Computed values

compound & system & method & remark & O 1s binding energy (referenced to the vacuum level of the adsorbate-free surface, calibrated to one measured line) [eV] & ΔBE(O 1s) vs. the substrate peak [eV] \\
\hline
low-cristobalite SiO₂ (101) facet terminated by single silanols at 4.9/nm² & O atom (in C4H12NO3Si; bonded to C and O; accepting an H bond from O) of the adsorbed product of the step O-SiMe2(NMe2)* + O3 → O-SiMe(NMe2)(CH2-OOOH)* (earlier: SiMe2(NMe2)2 binds at O-H and loses NMe2 as HNMe2), adsorption density 0.61 nm⁻² & HSE06 ΔSCF on r2SCAN+rVV10 geometries & its lab check passed, but had no case like this; the product may have lower forms & 539.47 & 1.52 \\